First-principles data

Q: What does r2SCAN give for O vacancy near the amorphous Al2O3/amorphous In3GaZn2O8 interface (at a depth of 4.2 Å in amorphous Al2O3 from interface 1, 3-fold coordinated by Al) (remark: one site in one model; shallow levels aren't counted; a lower structure may be missing)?
A: The stable charge across the gap of amorphous In3GaZn2O8 is 2 e.

Q: What does TASK give for Al on In's site near the interface of amorphous HfO2 on amorphous In3GaZn2O8 (3.3 Å into the amorphous In3GaZn2O8 from interface 1) (remark: one site in one model; shallow levels aren't counted)?
A: The stable charge across the gap of amorphous In3GaZn2O8 is 0.00 e.